| crystal | system | method | remark | E − E_Pca2_1 [meV per formula unit] |
|---|---|---|---|---|
| HfO2 with the monoclinic P21/c structure, Pb acceptors on 6.25% of the cation sublattice, O-site vacancies (3.12%) providing charge compensation | unstressed, disorder represented by a single Hf30Pb2O62 quasirandom cell | HSE06 on r2SCAN+rVV10 geometries | not checked against measurements | -33.7 |
| vacancy-compensated La-doped Hf0.5Zr0.5O2 in the antipolar Pbca structure, 12.5% La on cation sites, 3.12% V_O on O sites | unstressed, disorder represented by a single Hf14Zr14La4O62 quasirandom cell | r2SCAN+rVV10 | not checked against measurements | -1.9 |
| Lu-Ta co-doped m-Hf0.5Zr0.5O2 (P21/c), 6.25 cat% Lu and 6.25 cat% Ta | unstressed, disorder represented by a single Hf14Zr14Lu2Ta2O64 quasirandom cell | DFT (r2SCAN) | not checked against measurements | -52.1 |
| Ba-doped Pbcn HfO2 (3.12 cat.% Ba) with compensating O vacancies on 1.56% of O sites | unstressed, disorder represented by a single Hf31BaO63 quasirandom cell | DFT (r2SCAN) | not checked against measurements | 30.0 |
| ZrO2 (monoclinic, P21/c) with an overall La cation-site occupancy of 12.5%, a compensating O-site vacancy fraction of 3.12% and dopants filling in sequence consecutive cation planes parallel to the polar phase's ac plane | Zr28La4O62 cell at its equilibrium lattice parameters | DFT (PBEsol) | not checked against measurements | -15.8 |
| tetragonal (P42/nmc) ZrO2 with La on 6.25% of the cation sites, Ga on 6.25% of the cation sites and compensating vacancies on 3.12% of the O sites | stress-free, one quasi-random Zr28La2Ga2O62 cell | DFT (PBEsol) | the same calculation in r2SCAN+rVV10 missed its lab check; the polar phase is strongly distorted | -34.3 |
| Ge-doped t-Hf0.5Zr0.5O2 (P42/nmc, 6.25% Ge on cation sites) | unstressed, disorder represented by a single Hf15Zr15Ge2O64 quasirandom cell | DFT (LDA) | the same calculation in r2SCAN+rVV10 missed its lab check | -6.4 |
| monoclinic Hf0.5Zr0.5O2 (P21/c) alloyed with Te at 3.12% of the metal sites | unstressed, disorder represented by a single Zr16Hf15TeO64 quasirandom cell | HSE06 on r2SCAN+rVV10 geometries | not checked against measurements | -68.6 |
| antipolar Pbca phase of HfO2 with 3.12% cation-site Nb and 1.56% anion-site N substitution | unstressed, disorder represented by a single Hf31NbO63N quasirandom cell | DFT (r2SCAN) | not checked against measurements | -14.7 |
| La-Nb co-doped m-HfO2 (P21/c), 6.25 cat% La and 6.25 cat% Nb | unstressed, disorder represented by a single Hf28La2Nb2O64 quasirandom cell | DFT (LDA) | not checked against measurements | -27.3 |
| charge-compensated Al-doped tetragonal ZrO2 (P42/nmc) with Al on 6.25% of cation sites and vacancies on 1.56% of O sites | unstressed, disorder represented by a single Zr30Al2O63 quasirandom cell | DFT (LDA) | the same calculation in r2SCAN+rVV10 missed its lab check | -14.0 |
| charge-compensated Gd-doped tetragonal Hf0.5Zr0.5O2 (P42/nmc) with Gd on 18.8% of cation sites and vacancies on 4.69% of O sites | unstressed, disorder represented by a single Hf13Zr13Gd6O61 quasirandom cell | DFT (r2SCAN) | the same calculation in r2SCAN+rVV10 missed its lab check; the polar phase is strongly distorted; a more distorted form of the stress-free polar phase is lower; the tetragonal cell is distorted, and is tetragonal only on average; nearer to cubic than to tetragonal | -74.7 |
| nonpolar orthorhombic Pbcn HfO2 co-doped with 6.25 cat.% Al and 3.12 cat.% Ce and charge-compensated by vacancies on 1.56% of the oxygen sites | unstressed, disorder represented by a single Hf29Al2CeO63 quasirandom cell | DFT (PBEsol) | not checked against measurements | 51.3 |
| 3.12 cat.% Y + 3.12 cat.% Ga co-doped tetragonal ZrO2 (P42/nmc) with compensating O vacancies on 1.56% of O sites | unstressed, disorder represented by a single Zr30YGaO63 quasirandom cell | DFT (PBEsol) | the same calculation in r2SCAN+rVV10 missed its lab check | -5.4 |
| layer-ordered Zr-doped m-HfO2 (P21/c, 50% of cations, consecutive cation planes filled in turn normal to the polar phase's a direction) | Hf16Zr16O64 cell at its equilibrium lattice parameters | HSE06 on r2SCAN+rVV10 geometries | not checked against measurements | -65.7 |
| monoclinic (P21/c) HfO2 with Al on 12.5% of the cation sites, Ti on 6.25% of the cation sites and compensating vacancies on 3.12% of the O sites | stress-free, one quasi-random Hf26Al4Ti2O62 cell | HSE06 on r2SCAN+rVV10 geometries | not checked against measurements; the polar phase is strongly distorted | -79.8 |
| monoclinic (P21/c) HfO2 with Ba on 9.38% of the cation sites and compensating vacancies on 4.69% of the O sites | stress-free, one quasi-random Hf29Ba3O61 cell | DFT (LDA) | not checked against measurements; a more distorted form of the stress-free polar phase is lower | -44.6 |
| vacancy-compensated Bi-doped ZrO2 in the antipolar Pbca structure, 6.25% Bi on cation sites, 1.56% V_O on O sites | unstressed, disorder represented by a single Zr30Bi2O63 quasirandom cell | DFT (PBEsol) | not checked against measurements | -5.5 |
| antipolar orthorhombic ZrO2 (space group Pbca) in which silicon substitutes for 6.25% of the cations by filling consecutive cation layers one at a time (layers normal to b of the polar phase) | Zr30Si2O64 cell at its equilibrium lattice parameters | r2SCAN+rVV10 | not checked against measurements | 10.1 |
| monoclinic HfO2 (P21/c) alloyed with Ti at 12.5% of the metal sites | unstressed, disorder represented by a single Hf28Ti4O64 quasirandom cell | DFT (LDA) | not checked against measurements | -57.6 |
| monoclinic Hf0.5Zr0.5O2 (P21/c) alloyed with Sn at 6.25% of the metal sites | unstressed, disorder represented by a single Hf15Zr15Sn2O64 quasirandom cell | DFT (PBEsol) | not checked against measurements | -51.1 |
| charge-compensated Ca-doped tetragonal HfO2 (P42/nmc) with Ca on 3.12% of cation sites and vacancies on 1.56% of O sites | unstressed, disorder represented by a single Hf31CaO63 quasirandom cell | DFT (LDA) | the same calculation in r2SCAN+rVV10 missed its lab check | 45.5 |
| Sc-Nb co-doped m-HfO2 (P21/c), 12.5 cat% Sc and 12.5 cat% Nb | unstressed, disorder represented by a single Hf24Sc4Nb4O64 quasirandom cell | DFT (PBEsol) | not checked against measurements | -60.1 |
| vacancy-compensated Ca-doped ZrO2 in the antipolar Pbca structure, 6.25% Ca on cation sites, 3.12% V_O on O sites | unstressed, disorder represented by a single Zr30Ca2O62 quasirandom cell | DFT (r2SCAN) | not checked against measurements; the polar phase is strongly distorted | -12.0 |